DFT results

According to DD-RSH-CAM, interstitial Si (Si<sub>i</sub>) in indium phosphide (remark: a lower state may be missing; a charge may not be stable; the guest may have taken a host atom's site; this method missed its lab check) has an E(2+/4+) - E<sub>VBM</sub> of 0.07 eV and an E<sub>CBM</sub> - E(2+/4+) of 1.38 eV. According to HSE06, substitutional Bi on the Te site in freestanding 2H-MoTe<sub>2</sub> monolayer (remark: such values missed their lab check) has an E(0/+) - E<sub>VBM</sub> of -0.01 eV, an E<sub>CBM</sub> - E(0/+) of 1.58 eV, a (+1/0) charge transition level relative to the vacuum level of -5.23 eV, an E(-/0) - E<sub>VBM</sub> of 0.60 eV, an E<sub>CBM</sub> - E(-/0) of 0.97 eV and a (0/-1) charge transition level relative to the vacuum level of -4.61 eV. According to dielectric-dependent range-separated hybrid r2SCAN, Ta_Hf in free-standing monolayer 1T-HfSe<sub>2</sub> (remark: depends on the cell's size; a charge is only barely stable; such values missed their lab check) has an E(2-/-) - E<sub>VBM</sub> of 1.99 eV, an E<sub>CBM</sub> - E(2-/-) of 0.07 eV and a (-1/-2) charge transition level relative to the vacuum level of -4.50 eV. At the HSE06 level, interstitial O in monoclinic ZrO2 (P21/c) (in its lowest form at each charge) (remark: not checked against measurements) shows an E(0/2+) - E<sub>VBM</sub> of 1.00 eV, a ∂(ε(+2/0) − E<sub>VBM</sub>)/∂P of -5 meV/GPa and a linear pressure coefficient of E<sub>CBM</sub> − ε(+2/0) of 2 meV/GPa. According to DD-r2SCAN, S on O's site in bixbyite In2O3 (Ia-3) (net spin 0 μB at charge +4 and 1 μB at charge +3, in a metastable form at charge +4) (remark: the same atoms are lower as another defect; one charge is never the lowest (negative U)) has an E(3+/4+) - E<sub>VBM</sub> of 0.93 eV and an E<sub>CBM</sub> - E(3+/4+) of 2.59 eV. At the HSE06 level, the C-Cu pair (C<sub>Si</sub>–Cu<sub>i</sub>) in silicon (total magnetic moment 1 μB for q = 0 and 0 μB for q = -1, metastable configuration at q = 0) (remark: one charge is never the lowest (negative U); the pair isn't bound at some charges) shows an E(-/0) - E<sub>VBM</sub> of 0.65 eV and an E<sub>CBM</sub> - E(-/0) of 0.49 eV. At the HSE06 level, a Cu substitutional on Hf (Cu<sub>Hf</sub>) in zircon-type hafnium silicate (lowest formation energy configuration for each q) (remark: not checked against measurements) shows an E(2-/-) - E<sub>VBM</sub> of 1.55 eV, a ∂(ε(-1/-2) − E<sub>VBM</sub>)/∂P of 17 meV/GPa and a linear pressure coefficient of E<sub>CBM</sub> − ε(-1/-2) of 8 meV/GPa. At the HSE06 level, a B substitutional on Hf (B<sub>Hf</sub>) in ferroelectric orthorhombic hafnium oxide (remark: a charge may not be stable; the carriers may be the host's own; the host's gap may be too narrow; not checked against measurements) shows an E(2+/3+) - E<sub>VBM</sub> of 0.71 eV, an E<sub>CBM</sub> - E(2+/3+) of 5.37 eV, an E(+/2+) - E<sub>VBM</sub> of 0.76 eV and an E<sub>CBM</sub> - E(+/2+) of 5.31 eV. At the DD-RSH-CAM + a hydrogenic model with r2SCAN's band mass level, a Hf substitutional on Ge (Hf<sub>Ge</sub>) in rhombohedral germanium telluride (remark: spin-orbit coupling matters here, and is left out; less sure for a partly filled d or f shell; this method missed its lab check) shows an E(+/2+) - E<sub>VBM</sub> of 0.55 eV, an E<sub>CBM</sub> - E(+/2+) of 0.00 eV, an E(0/+) - E<sub>VBM</sub> of 0.55 eV and an E<sub>CBM</sub> - E(0/+) of 0.00 eV. At the HSE06 level, a Ce substitutional on Zr (Ce<sub>Zr</sub>) in ordered Hf<sub>0.5</sub>Zr<sub>0.5</sub>O<sub>2</sub> (P2<sub>1</sub>, No. 4) (ordered alloy) (remark: less sure for a partly filled d or f shell; a charge may not be stable; the carriers may be the host's own; the host's gap may be too narrow; not checked against measurements) shows an E(2-/-) - E<sub>VBM</sub> of 5.62 eV and an E<sub>CBM</sub> - E(2-/-) of 0.13 eV. According to HSE06 + a hydrogenic model with r2SCAN's band mass, interstitial Cu (Cu<sub>i</sub>) in zinc oxide (remark: a lower state may be missing; less sure for a partly filled d or f shell; the host's gap may be too narrow; this method missed its lab check) has an E(0/+) - E<sub>VBM</sub> of 2.51 eV and an E<sub>CBM</sub> - E(0/+) of 0.03 eV. At the DD-RSH-CAM + a hydrogenic model with r2SCAN's band mass level, Si on Ga's site in zinc-blende GaAs (F-43m) (remark: spin-orbit coupling matters here, and is left out; not converged with the cell's size; this method missed its lab check) shows an E(0/+) - E<sub>VBM</sub> of 1.57 eV and an E<sub>CBM</sub> - E(0/+) of 0.00 eV. Experiment gives GaAs (F-43m) a defect level below the conduction band of 5.854 meV (for Si, donor, on Ga site). Experiment gives GaAs (zincblende, F-43m) a defect level below the conduction band of 0.0058 eV (for Si, donor, Ga site).